Computed values

compound; system; theory; remark; chlorine–sulfur separation in the transition state for the bond that breaks [Å]
hexagonal La2O3(0001) with no adsorbates; etch step SOCl2(g) → Cl (on 2 La) + SOCl (on 1 La and 1 O), with the surface's La-O formed (SOCl2 breaking its S-Cl bond), 1.20 nm² cell; r²SCAN+rVV10; the saddle covers only a later part of the step; 2.50